Relaxed structures from a DFT study of these cases:
- interstitial Cl in Ni2Si (Pnma)
- a neutral Ni vacancy in Ni2Si (Pnma); the lowest of the inequivalent Ni sites
- Cl trapped at a vacancy of Ni in Ni2Si (Pnma); the lowest of the inequivalent Ni sites
- a neutral Si vacancy in Ni2Si (Pnma)
- Cl trapped at a vacancy of Si in Ni2Si (Pnma)
- Cl migration by the interstitial mechanism in Ni2Si (Pnma)

They can include metastable forms, forms that only their symmetry keeps from distorting, and reference structures, such as a clean host or a free molecule. Many lattices were held, and may come from another functional. Learned potentials proposed many of the starting structures, and made any amorphous part.

A supercell (1 Cl, 64 Ni and 32 Si atoms), relaxed in r2SCAN:
97
Lattice="0 7.394 7.0094 0 -7.394 7.0094 9.878 0 -7.0094" pbc="T T T"
Ni 9.044 0.947 -3.92
Ni 5.78 -0.91 -3.086
Si 8.444 -0.917 -2.756
Si 8.502 2.786 -2.691
Ni 7.216 -2.779 -2.091
Ni 7.21 0.943 -2.08
Ni 9.674 -2.811 -1.462
Ni 4.749 0.921 -1.48
Ni 9.682 0.921 -1.485
Ni 9.687 4.659 -1.375
Si 6.03 -0.909 -0.821
Si 5.927 2.781 -0.774
Ni 3.344 -0.922 -0.45
Ni 8.328 -0.932 -0.529
Ni 8.24 -4.598 -0.404
Ni 8.295 2.723 -0.378
Ni 6.616 -2.782 0.328
Ni 1.658 0.941 0.448
Ni 6.521 0.973 0.379
Ni 6.488 4.629 0.53
Si 3.849 -2.804 0.755
Si 8.877 -2.762 0.785
Si 3.937 0.92 0.781
Si 8.889 0.915 0.775
Si 8.786 4.605 0.822
Si 8.803 -6.441 0.857
Ni 5.128 -4.758 1.302
Ni 5.129 -0.964 1.375
Ni 0.179 -0.917 1.446
Ni 5.133 2.776 1.485
Ni 7.612 -0.728 1.697
Ni 2.639 -0.905 1.981
Ni 2.7 2.741 2.033
Ni 7.607 -4.585 2.076
Ni 7.606 2.753 2.081
Ni 7.599 6.474 2.091
Si 5.88 -2.96 2.359
Si 6.363 -6.449 2.697
Si 1.423 -2.779 2.716
Si 1.432 0.924 2.712
Si 6.311 0.91 2.69
Si 6.37 4.613 2.756
Ni 3.864 -2.755 3.113
Ni 9.343 -2.805 3.073
Ni 4.026 0.931 3.073
Ni 9.068 0.906 3.101
Ni 4.091 4.622 3.1
Ni 9.036 4.606 3.086
Cl 7.403 -1.85 3.505
Ni 0.857 -4.631 3.933
Ni 5.751 -4.604 3.909
Ni 0.846 -0.926 3.911
Ni 5.469 -0.887 3.94
Ni 5.771 2.748 3.92
Ni 0.91 2.767 3.939
Si 3.486 -4.633 4.32
Si 3.29 -0.898 4.287
Si 3.505 2.774 4.3
Si 8.453 2.751 4.312
Si 3.516 6.476 4.296
Si 8.933 -0.742 4.647
Ni 7.209 0.887 4.932
Ni 2.276 -6.457 4.988
Ni 2.216 -2.797 4.992
Ni 2.237 0.957 4.979
Ni 2.299 4.603 5.031
Ni 7.205 -2.97 5.315
Ni 4.689 -2.765 5.559
Ni 4.714 0.928 5.573
Ni 4.759 4.612 5.566
Ni 9.689 1.058 5.703
Si 1.119 -4.583 6.227
Si 1.012 -0.941 6.203
Si 5.94 -0.935 6.226
Si 6.019 2.743 6.152
Si 0.999 2.776 6.232
Si 1.087 6.5 6.255
Ni 3.363 -4.619 6.601
Ni 3.292 -0.936 6.566
Ni 3.276 2.755 6.564
Ni 8.202 -0.916 6.68
Ni 1.572 0.92 7.42
Ni 6.582 0.9 7.414
Ni 1.645 -2.761 7.454
Ni 1.592 4.619 7.461
Si 3.925 -2.757 7.818
Si 3.816 0.885 7.794
Ni 0.223 -4.623 8.451
Ni 0.249 -0.933 8.464
Ni 5.142 -0.886 8.471
Ni 0.189 2.775 8.492
Ni 2.722 -0.901 9.029
Ni 2.663 2.76 9.033
Si 1.645 -2.799 9.734
Si 1.456 0.936 9.701
Ni 4.082 0.934 10.088
Ni 1.075 -0.941 10.909

A supercell (1 Cl, 64 Ni and 32 Si atoms), relaxed in r2SCAN:
97
Lattice="0 7.394 7.0094 0 -7.394 7.0094 9.878 0 -7.0094" pbc="T T T"
Ni 9.049 0.887 -3.954
Ni 5.769 -0.96 -3.142
Si 8.459 -0.957 -2.745
Si 8.448 2.721 -2.731
Ni 7.196 -2.829 -2.071
Ni 7.23 0.887 -2.105
Ni 9.7 -2.768 -1.507
Ni 9.71 0.933 -1.491
Ni 9.645 4.556 -1.461
Ni 4.701 0.842 -1.374
Si 6.278 -0.927 -0.998
Si 5.951 2.752 -0.759
Ni 2.917 -0.873 -0.529
Ni 8.282 2.741 -0.477
Ni 8.253 -4.61 -0.43
Ni 8.427 -0.921 -0.444
Ni 6.672 0.98 0.341
Ni 1.473 0.943 0.388
Ni 6.671 -2.75 0.489
Ni 6.542 4.592 0.472
Ni 4.878 -0.909 0.648
Si 8.832 -6.478 0.776
Si 3.755 -2.784 0.842
Si 8.966 -2.799 0.761
Si 8.923 0.925 0.791
Si 3.699 0.97 0.801
Si 8.86 4.611 0.759
Ni 5.153 -4.566 1.511
Ni 0.185 -0.932 1.493
Ni 5.15 2.755 1.513
Ni 7.724 2.836 1.903
Ni 7.64 -4.69 2.036
Ni 7.946 -1.168 2.022
Ni 2.702 -0.915 2.043
Ni 2.639 2.836 1.968
Ni 7.589 6.421 2.057
Cl 6.082 -0.284 2.208
Si 6.37 -6.495 2.713
Si 1.462 -2.761 2.69
Si 1.458 0.923 2.689
Si 6.322 4.532 2.748
Si 6.474 -2.916 2.822
Ni 9.1 -2.872 3.121
Ni 4.143 -2.799 3.104
Ni 8.963 0.938 3.096
Ni 3.944 1.07 3.131
Si 6.441 1.605 3.111
Ni 9.047 4.606 3.054
Ni 3.999 4.676 3.11
Ni 0.871 -4.595 3.89
Ni 0.863 -0.929 3.91
Ni 0.85 2.76 3.891
Ni 5.778 -4.701 3.988
Ni 5.789 -1.093 4.175
Si 3.508 -4.635 4.311
Si 8.423 -0.951 4.341
Si 3.514 -0.918 4.278
Si 3.158 2.837 4.265
Si 8.512 2.786 4.317
Ni 5.334 3.008 4.255
Si 3.496 6.519 4.315
Ni 2.204 -6.426 4.911
Ni 2.284 -2.763 4.935
Ni 7.231 -2.857 5.041
Ni 2.259 0.88 4.978
Ni 2.173 4.698 4.96
Ni 7.203 0.928 5.061
Ni 9.626 0.973 5.524
Ni 4.729 -2.82 5.597
Ni 4.748 0.901 5.555
Ni 4.664 4.854 5.707
Si 1.023 -4.599 6.174
Si 1.082 -0.917 6.182
Si 1.079 2.756 6.184
Si 0.76 6.468 6.211
Si 5.939 -0.931 6.357
Si 5.95 2.836 6.357
Ni 3.292 -4.606 6.566
Ni 3.35 -0.926 6.588
Ni 8.235 -0.939 6.618
Ni 3.379 2.788 6.557
Ni 1.63 -2.772 7.394
Ni 1.696 0.944 7.415
Ni 1.529 4.615 7.412
Ni 6.546 0.943 7.475
Si 3.904 -2.771 7.826
Si 3.955 0.948 7.816
Ni 0.204 -4.637 8.446
Ni 0.335 -0.893 8.409
Ni 0.252 2.758 8.44
Ni 5.118 -0.924 8.497
Ni 2.697 -0.871 9.074
Ni 2.697 2.766 9.071
Si 1.453 -2.734 9.69
Si 1.385 0.935 9.684
Ni 4.111 0.939 10.114
Ni 0.793 -0.901 10.913

A supercell (1 Cl, 64 Ni and 32 Si atoms), relaxed in r2SCAN:
97
Lattice="0 7.394 7.0094 0 -7.394 7.0094 9.878 0 -7.0094" pbc="T T T"
Ni 9.052 0.912 -3.923
Ni 5.819 -0.959 -3.028
Si 8.471 -0.943 -2.72
Si 8.456 2.666 -2.635
Ni 7.213 -2.829 -2.091
Ni 7.2 0.882 -2.066
Ni 9.681 4.594 -1.574
Ni 9.697 -2.792 -1.475
Ni 9.668 0.938 -1.454
Ni 4.768 0.899 -1.425
Si 6.021 -0.935 -0.766
Si 5.995 2.776 -0.83
Ni 8.297 -0.924 -0.475
Ni 8.238 -4.64 -0.436
Ni 3.251 -0.918 -0.418
Ni 8.268 2.784 -0.376
Ni 6.578 -2.801 0.396
Ni 6.582 0.946 0.394
Ni 6.557 4.656 0.402
Ni 1.63 0.918 0.45
Si 8.872 -2.786 0.69
Si 8.814 -6.456 0.828
Si 3.882 -2.758 0.793
Si 3.9 0.923 0.789
Si 8.851 0.935 0.771
Si 8.857 4.546 0.877
Ni 5.121 -4.616 1.411
Ni 5.146 -0.927 1.429
Ni 5.146 2.779 1.403
Ni 0.234 -0.926 1.553
Ni 7.585 -0.923 1.877
Ni 7.525 -4.783 1.958
Ni 2.656 2.804 2.045
Ni 2.693 -0.919 2.051
Ni 7.615 2.77 2.135
Ni 7.61 6.458 2.113
Si 6.284 0.94 2.636
Si 6.325 -6.52 2.698
Si 1.477 -2.753 2.714
Si 6.389 -2.796 2.671
Si 1.451 0.925 2.715
Si 6.344 4.613 2.687
Ni 8.873 -3.122 2.93
Ni 9.196 1.012 3.012
Ni 4.106 -2.758 3.078
Ni 4.036 0.94 3.077
Ni 4.064 4.63 3.093
Ni 9.09 4.626 3.098
Si 9.103 -1.128 3.5
Ni 5.748 -4.671 3.877
Ni 0.971 -4.605 3.931
Ni 0.88 -0.921 3.944
Ni 5.694 -0.928 3.926
Ni 0.857 2.761 3.913
Ni 5.607 2.852 3.878
Si 3.517 -4.59 4.306
Si 3.459 -0.917 4.314
Si 3.409 2.777 4.295
Si 8.628 2.808 4.317
Si 3.578 6.478 4.342
Ni 7.086 1.308 4.8
Ni 7.162 -2.971 4.923
Ni 2.27 -2.76 4.986
Cl 7.655 -0.734 4.954
Ni 2.232 0.923 4.969
Ni 2.281 4.607 4.99
Ni 2.356 -6.37 5.066
Ni 4.707 -2.81 5.549
Ni 4.666 0.941 5.552
Ni 9.717 0.992 5.574
Ni 4.728 4.659 5.587
Si 1.076 -4.61 6.233
Si 0.979 -0.924 6.209
Si 1.021 2.785 6.207
Si 5.937 2.779 6.196
Si 0.945 6.465 6.299
Si 5.525 -0.949 6.433
Ni 3.338 -4.614 6.604
Ni 3.22 -0.924 6.624
Ni 3.302 2.788 6.583
Ni 8.478 -0.997 6.818
Ni 1.604 0.934 7.421
Ni 6.505 0.864 7.378
Ni 1.604 4.621 7.433
Ni 1.582 -2.764 7.465
Si 3.874 -2.766 7.822
Si 3.877 0.926 7.819
Ni 0.203 -4.657 8.427
Ni 0.231 -0.913 8.471
Ni 0.253 2.776 8.471
Ni 5.112 -0.926 8.619
Ni 2.715 2.827 9.046
Ni 2.686 -0.942 9.086
Si 1.585 0.98 9.708
Si 1.37 -2.751 9.773
Ni 4.07 0.934 10.114
Ni 1.219 -0.79 11.071

A supercell (1 Cl, 64 Ni and 32 Si atoms), relaxed in r2SCAN:
97
Lattice="0 7.394 7.0094 0 -7.394 7.0094 9.878 0 -7.0094" pbc="T T T"
Ni 9.047 0.912 -3.921
Ni 5.823 -0.932 -3.064
Si 8.471 -0.927 -2.722
Si 8.465 2.677 -2.653
Ni 7.199 -2.772 -2.057
Ni 7.189 0.903 -2.046
Ni 9.702 -2.741 -1.488
Ni 4.721 0.886 -1.429
Ni 9.695 0.904 -1.44
Ni 9.636 4.542 -1.422
Si 5.974 -0.93 -0.774
Si 5.921 2.768 -0.8
Ni 8.207 -0.928 -0.493
Ni 8.24 -4.594 -0.42
Ni 3.193 -0.925 -0.433
Ni 8.191 2.761 -0.417
Ni 6.571 -2.785 0.43
Ni 1.576 0.921 0.425
Ni 6.499 0.938 0.425
Ni 6.562 4.625 0.422
Si 8.888 -2.768 0.684
Si 8.769 0.956 0.707
Si 8.861 -6.436 0.818
Si 3.857 -2.76 0.784
Si 3.864 0.914 0.777
Si 8.863 4.569 0.821
Ni 5.143 -4.597 1.442
Ni 5.102 -0.935 1.428
Ni 5.128 2.775 1.444
Ni 0.196 -0.928 1.523
Ni 7.521 -0.908 1.875
Ni 7.568 -4.74 1.997
Ni 2.698 2.715 2.032
Ni 7.576 2.845 2.028
Ni 2.671 -0.924 2.05
Ni 7.615 6.469 2.095
Si 6.346 -6.499 2.7
Si 1.44 -2.773 2.706
Si 6.391 -2.805 2.707
Si 1.426 0.924 2.694
Si 6.376 0.957 2.711
Si 6.356 4.638 2.699
Ni 8.879 -3.052 2.98
Ni 8.95 1.122 3
Ni 4.111 -2.759 3.068
Ni 4.106 0.91 3.064
Ni 4.087 4.622 3.097
Ni 9.051 4.629 3.074
Cl 9.364 -1.004 3.239
Ni 5.762 -4.669 3.908
Ni 0.864 -4.614 3.907
Ni 0.867 -0.922 3.901
Ni 5.778 -0.926 3.894
Ni 0.847 2.764 3.914
Ni 5.737 2.828 3.91
Si 3.527 -4.598 4.292
Si 3.498 -0.926 4.3
Si 3.508 2.756 4.284
Si 8.502 2.85 4.332
Si 3.619 6.471 4.353
Si 7.859 -0.878 4.678
Ni 7.158 -2.924 4.949
Ni 2.276 -2.775 4.941
Ni 2.277 0.927 4.922
Ni 7.156 1.137 4.934
Ni 2.298 -6.332 5.04
Ni 2.295 4.505 5.045
Ni 4.725 -2.771 5.542
Ni 4.736 0.921 5.53
Ni 9.633 0.969 5.575
Ni 4.73 4.658 5.588
Si 1.202 -0.915 6.097
Si 1.046 -4.604 6.202
Si 1.078 2.758 6.195
Si 5.947 2.788 6.219
Si 5.889 -0.932 6.272
Si 0.875 6.458 6.291
Ni 3.34 -4.608 6.586
Ni 3.4 -0.921 6.601
Ni 3.372 2.769 6.579
Ni 8.32 -0.939 6.741
Ni 1.635 -2.778 7.435
Ni 6.56 0.909 7.419
Ni 1.734 0.968 7.408
Ni 1.578 4.615 7.448
Si 3.904 -2.776 7.82
Si 3.966 0.931 7.814
Ni 0.264 -0.818 8.085
Ni 0.219 -4.604 8.447
Ni 0.223 2.726 8.428
Ni 5.157 -0.935 8.509
Ni 2.685 -0.925 9.016
Ni 2.709 2.825 9.047
Si 1.554 0.984 9.713
Si 1.587 -2.84 9.75
Ni 4.085 0.925 10.104
Ni 1.433 -0.902 11.098

A supercell (1 Cl, 63 Ni and 32 Si atoms), relaxed in r2SCAN:
96
Lattice="0 7.394 7.0094 0 -7.394 7.0094 9.878 0 -7.0094" pbc="T T T"
Ni 9.047 0.97 -3.926
Ni 5.782 -0.924 -3.076
Si 8.506 -0.924 -2.743
Si 8.399 2.788 -2.69
Ni 7.212 -2.748 -2.061
Ni 7.212 0.899 -2.059
Ni 9.676 -2.796 -1.458
Ni 4.744 0.922 -1.468
Ni 9.675 0.946 -1.458
Ni 9.637 4.689 -1.366
Si 6.002 -0.925 -0.802
Si 5.954 2.759 -0.801
Ni 8.217 -4.61 -0.42
Ni 3.399 -0.924 -0.427
Ni 8.281 -0.925 -0.446
Ni 8.217 2.761 -0.42
Ni 6.562 -2.77 0.421
Ni 1.68 0.916 0.428
Ni 6.562 0.921 0.421
Ni 6.451 4.621 0.424
Si 8.678 -6.454 0.808
Si 3.954 -2.78 0.798
Si 8.847 -2.788 0.801
Si 3.954 0.932 0.798
Si 8.847 0.939 0.801
Si 8.677 4.605 0.808
Cl 0.752 -0.925 1.405
Ni 5.141 -4.618 1.461
Ni 5.169 -0.924 1.451
Ni 5.141 2.771 1.461
Ni 7.617 -0.924 2.047
Ni 2.684 2.82 2.042
Ni 7.607 6.47 2.045
Ni 7.602 -4.603 2.062
Ni 2.769 -0.923 2.131
Ni 7.603 2.754 2.063
Si 6.387 -6.474 2.72
Si 6.366 -2.766 2.708
Si 6.367 0.917 2.708
Si 6.386 4.625 2.72
Si 1.511 -2.944 2.866
Si 1.511 1.094 2.866
Ni 4.086 -2.791 3.101
Ni 8.992 -2.767 3.098
Ni 4.087 0.942 3.101
Ni 8.992 0.917 3.098
Ni 4.102 4.624 3.077
Ni 9.049 4.576 3.083
Ni 5.798 -4.627 3.925
Ni 0.928 -0.925 3.92
Ni 5.787 -0.924 3.932
Ni 5.797 2.779 3.925
Ni 0.785 -4.718 3.987
Ni 0.785 2.868 3.988
Si 3.524 -4.637 4.308
Si 8.422 -0.924 4.335
Si 3.523 2.788 4.308
Si 8.4 2.757 4.319
Si 3.513 6.469 4.28
Si 3.523 -0.924 4.36
Ni 2.257 -6.482 4.927
Ni 2.257 4.633 4.928
Ni 2.268 -2.798 5.007
Ni 7.167 -2.772 4.974
Ni 2.268 0.949 5.008
Ni 7.167 0.925 4.974
Ni 4.744 4.621 5.541
Ni 4.71 -2.788 5.559
Ni 4.71 0.939 5.558
Ni 9.637 0.855 5.643
Si 1.184 6.469 5.968
Si 1.019 -4.658 6.243
Si 1.01 -0.925 6.204
Si 5.86 -0.924 6.222
Si 1.019 2.808 6.243
Si 5.955 2.786 6.208
Ni 3.315 -4.634 6.583
Ni 3.288 -0.924 6.614
Ni 8.1 -0.925 6.59
Ni 3.314 2.785 6.583
Ni 1.591 -2.788 7.428
Ni 1.591 0.939 7.428
Ni 6.45 0.924 7.434
Ni 1.681 4.627 7.439
Si 3.879 -2.776 7.805
Si 3.88 0.927 7.805
Ni 0.184 -0.925 8.418
Ni 0.196 -4.688 8.462
Ni 5.105 -0.924 8.496
Ni 0.197 2.837 8.462
Ni 2.653 -0.925 9.063
Ni 2.684 2.724 9.052
Si 1.385 -2.776 9.679
Si 1.385 0.926 9.679
Ni 4.102 0.92 10.086
Ni 0.794 -0.925 10.824

A supercell (1 Cl, 63 Ni and 32 Si atoms), relaxed in r2SCAN:
96
Lattice="0 7.394 7.0094 0 -7.394 7.0094 9.878 0 -7.0094" pbc="T T T"
Cl 9.693 -0.931 -5.191
Ni 9.04 0.957 -3.958
Ni 5.725 -0.924 -3.085
Si 8.432 2.765 -2.748
Si 8.492 -0.924 -2.6
Ni 7.186 -2.737 -2.102
Ni 7.187 0.89 -2.103
Ni 9.681 -2.754 -1.47
Ni 9.682 0.903 -1.471
Ni 4.721 0.906 -1.446
Ni 9.671 4.649 -1.435
Si 5.979 -0.924 -0.812
Si 5.936 2.752 -0.808
Ni 8.198 -4.518 -0.5
Ni 8.2 2.669 -0.501
Ni 3.307 -0.924 -0.401
Ni 8.25 -0.925 -0.373
Ni 6.565 -2.761 0.409
Ni 1.617 0.908 0.431
Ni 6.568 0.912 0.409
Ni 6.528 4.611 0.412
Si 8.766 -6.312 0.649
Si 8.769 4.464 0.648
Si 3.888 -2.764 0.811
Si 8.855 -2.779 0.812
Si 3.886 0.916 0.811
Si 8.856 0.93 0.811
Ni 5.148 -4.609 1.439
Ni 5.172 -0.924 1.445
Ni 5.149 2.759 1.437
Ni 7.613 -4.616 2.02
Ni 2.701 2.832 2.031
Ni 7.613 2.77 2.019
Ni 2.737 -0.925 2.094
Ni 7.623 -0.925 2.076
Ni 7.51 6.475 2.102
Si 6.332 -6.453 2.695
Si 6.385 -2.773 2.696
Si 6.386 0.925 2.695
Si 6.335 4.606 2.695
Si 1.609 -2.853 2.774
Si 1.607 1.004 2.774
Ni 4.113 -2.786 3.094
Ni 9.029 -2.775 3.089
Ni 4.114 0.936 3.094
Ni 9.028 0.926 3.089
Ni 4.08 4.633 3.083
Ni 9.039 4.588 3.054
Ni 0.842 -4.639 3.945
Ni 5.786 -4.62 3.918
Ni 0.95 -0.924 3.938
Ni 5.811 -0.925 3.929
Ni 0.842 2.789 3.945
Ni 5.786 2.772 3.916
Si 3.512 -4.629 4.3
Si 3.537 -0.925 4.316
Si 8.454 -0.924 4.32
Si 3.513 2.78 4.3
Si 8.432 2.779 4.262
Si 3.469 6.469 4.309
Ni 2.258 -6.46 4.953
Ni 2.291 -2.788 5
Ni 7.202 -2.787 4.953
Ni 2.292 0.939 5
Ni 7.202 0.939 4.952
Ni 2.259 4.611 4.952
Ni 4.738 -2.775 5.557
Ni 4.739 0.923 5.556
Ni 9.67 0.895 5.575
Ni 4.72 4.639 5.562
Si 1.098 6.469 6.104
Si 1.049 -4.633 6.216
Si 1.041 -0.925 6.226
Si 5.936 -0.925 6.212
Si 1.05 2.783 6.215
Si 5.934 2.793 6.201
Ni 3.336 -4.626 6.58
Ni 3.314 -0.925 6.586
Ni 8.173 -0.925 6.588
Ni 3.339 2.776 6.579
Ni 1.603 -2.784 7.432
Ni 1.603 0.934 7.431
Ni 6.527 0.935 7.42
Ni 1.621 4.634 7.44
Si 3.894 -2.775 7.799
Si 3.894 0.925 7.799
Ni 0.219 -4.654 8.467
Ni 0.201 -0.924 8.452
Ni 5.116 -0.925 8.452
Ni 0.219 2.804 8.466
Ni 2.665 -0.925 9.05
Ni 2.701 2.712 9.038
Si 1.418 -2.775 9.707
Si 1.418 0.926 9.707
Ni 4.078 0.912 10.094
Ni 0.851 -0.924 10.882

A supercell (1 Cl, 63 Ni and 32 Si atoms), relaxed in r2SCAN:
96
Lattice="0 7.394 7.0094 0 -7.394 7.0094 9.878 0 -7.0094" pbc="T T T"
Ni 9.079 0.923 -3.931
Ni 5.902 -0.924 -3.095
Si 8.47 -0.925 -2.678
Si 8.437 2.78 -2.701
Ni 7.221 -2.776 -2.05
Ni 7.221 0.926 -2.051
Ni 4.746 0.932 -1.457
Ni 9.605 4.549 -1.45
Ni 9.684 -2.769 -1.434
Ni 9.683 0.92 -1.434
Si 5.95 -0.924 -0.792
Si 5.962 2.764 -0.801
Ni 8.216 -4.585 -0.421
Ni 3.419 -0.923 -0.412
Ni 8.243 -0.924 -0.418
Ni 8.216 2.736 -0.421
Ni 6.552 -2.76 0.421
Ni 6.552 0.912 0.421
Ni 6.546 4.612 0.419
Ni 1.508 0.902 0.523
Si 8.824 -6.436 0.764
Si 3.851 -2.776 0.812
Si 8.825 -2.767 0.801
Si 3.852 0.929 0.812
Si 8.825 0.918 0.802
Si 8.823 4.586 0.765
Ni 5.146 -4.598 1.44
Ni 5.146 2.75 1.44
Ni 5.119 -0.923 1.457
Si 0.233 -0.924 1.734
Ni 2.601 -0.924 2.034
Ni 7.593 -0.923 2.042
Ni 7.714 6.47 2.033
Ni 7.614 -4.609 2.06
Ni 2.691 2.831 2.062
Ni 7.615 2.759 2.06
Si 6.437 -6.467 2.698
Si 6.346 -2.769 2.698
Si 6.345 0.921 2.698
Si 6.438 4.618 2.698
Si 1.546 -2.861 2.817
Si 1.547 1.014 2.816
Ni 4.059 -2.764 3.093
Ni 8.987 -2.764 3.083
Ni 4.058 0.917 3.093
Ni 8.989 0.917 3.083
Ni 4.183 4.624 3.065
Ni 9.079 4.621 3.079
Ni 5.803 -4.626 3.918
Ni 0.895 -0.924 3.937
Ni 5.757 -0.924 3.922
Ni 5.803 2.778 3.918
Ni 0.824 -4.65 3.953
Ni 0.821 2.801 3.952
Si 3.537 -4.628 4.302
Si 3.488 -0.924 4.331
Si 8.369 -0.924 4.292
Si 3.538 2.78 4.302
Si 8.439 2.765 4.31
Si 3.664 6.47 4.281
Ni 2.316 -6.439 4.869
Ni 7.159 -2.778 4.948
Ni 7.16 0.929 4.948
Ni 2.315 4.59 4.865
Ni 2.277 -2.787 5.011
Ni 2.277 0.939 5.012
Ni 4.719 -2.788 5.571
Ni 4.719 0.939 5.571
Ni 9.605 0.996 5.56
Ni 4.745 4.612 5.553
Cl 1.17 6.465 5.952
Si 1.047 -4.638 6.233
Si 1.046 -0.924 6.241
Si 5.915 -0.924 6.212
Si 1.046 2.789 6.232
Si 5.962 2.781 6.209
Ni 3.303 -4.641 6.592
Ni 3.326 -0.925 6.618
Ni 8.146 -0.925 6.574
Ni 3.3 2.794 6.592
Ni 1.63 -2.777 7.442
Ni 1.629 0.928 7.442
Ni 6.546 0.934 7.428
Ni 1.504 4.645 7.532
Si 3.908 -2.777 7.812
Si 3.908 0.929 7.812
Ni 0.203 -0.925 8.443
Ni 0.192 -4.594 8.477
Ni 5.176 -0.924 8.475
Ni 0.193 2.745 8.478
Ni 2.698 -0.924 9.108
Ni 2.691 2.717 9.071
Si 1.384 -2.77 9.694
Si 1.387 0.923 9.696
Ni 4.182 0.922 10.074
Ni 0.774 -0.923 10.844

A supercell (1 Cl, 64 Ni and 31 Si atoms), relaxed in r2SCAN:
96
Lattice="0 7.394 7.0094 0 -7.394 7.0094 9.878 0 -7.0094" pbc="T T T"
Ni 9.007 0.939 -3.909
Ni 5.843 -0.924 -3.076
Si 8.451 -0.924 -2.7
Si 8.431 2.785 -2.684
Ni 7.203 -2.776 -2.035
Ni 7.202 0.927 -2.035
Ni 4.736 0.945 -1.472
Ni 9.606 4.532 -1.464
Ni 9.662 -2.777 -1.425
Ni 9.662 0.929 -1.425
Si 5.935 -0.924 -0.784
Si 5.955 2.776 -0.79
Ni 8.209 -4.614 -0.401
Ni 3.444 -0.922 -0.408
Ni 8.226 -0.923 -0.424
Ni 8.209 2.767 -0.401
Ni 6.543 -2.769 0.427
Ni 1.603 0.94 0.436
Ni 6.543 0.922 0.427
Ni 6.547 4.614 0.434
Si 8.849 -6.497 0.793
Si 3.886 -2.779 0.81
Si 8.816 -2.768 0.799
Si 3.887 0.933 0.81
Si 8.816 0.921 0.799
Si 8.848 4.649 0.795
Ni 5.143 -4.614 1.457
Ni 5.144 -0.923 1.469
Ni 5.144 2.768 1.457
Ni 0.161 -0.924 1.606
Ni 7.614 -4.614 2.061
Ni 2.677 -0.924 2.07
Ni 7.608 -0.923 2.055
Ni 2.674 2.769 2.066
Ni 7.614 2.765 2.061
Ni 7.614 6.469 2.066
Si 6.4 -6.462 2.717
Si 1.411 -2.766 2.703
Si 6.37 -2.768 2.709
Si 1.41 0.918 2.703
Si 6.369 0.921 2.708
Si 6.401 4.613 2.717
Ni 4.099 -2.768 3.085
Ni 9.005 -2.767 3.081
Ni 4.098 0.92 3.086
Ni 9.007 0.92 3.081
Ni 4.142 4.615 3.06
Ni 9.008 4.607 3.102
Ni 0.814 -4.607 3.907
Ni 5.799 -4.618 3.931
Ni 5.767 -0.923 3.933
Ni 0.812 2.76 3.906
Ni 5.798 2.77 3.931
Ni 0.849 -0.924 3.966
Si 3.53 -4.61 4.29
Si 3.497 -0.924 4.313
Si 8.417 -0.923 4.312
Si 3.53 2.763 4.291
Si 8.433 2.761 4.326
Si 3.599 6.47 4.274
Ni 2.299 -6.409 4.859
Ni 2.253 -2.78 4.945
Ni 2.253 0.933 4.945
Ni 2.299 4.562 4.858
Ni 7.159 -2.764 4.958
Ni 7.159 0.918 4.958
Ni 9.606 1.014 5.547
Ni 4.736 4.602 5.54
Ni 4.709 -2.776 5.565
Ni 4.709 0.928 5.565
Cl 1.188 6.465 6.053
Si 1.064 -4.621 6.186
Si 1.044 -0.924 6.22
Si 5.925 -0.924 6.224
Si 1.063 2.772 6.186
Si 5.955 2.771 6.22
Ni 3.319 -4.623 6.585
Ni 3.316 -0.924 6.598
Ni 8.156 -0.924 6.594
Ni 3.318 2.777 6.586
Ni 1.635 -2.777 7.425
Ni 1.634 0.928 7.426
Ni 6.547 0.932 7.443
Ni 1.601 4.605 7.446
Si 3.9 -2.774 7.81
Si 3.9 0.927 7.81
Ni 0.195 -4.61 8.435
Ni 0.206 -0.924 8.435
Ni 0.195 2.761 8.435
Ni 5.154 -0.924 8.474
Ni 2.687 -0.925 9.08
Ni 2.674 2.776 9.075
Si 1.396 -2.784 9.687
Si 1.398 0.936 9.687
Ni 4.141 0.93 10.069
Ni 0.82 -0.923 10.867
